formula  symmetry  system  method  remark  energy relative to the P-6m2 order with 40% unlike pairs [meV/atom]
Sc₂TaNbN₄  P-6m2, hexagonal  P-6m2 order with 20% unlike pairs  RPBE  doubtful: it includes the strain energy of another functional's geometry  181.1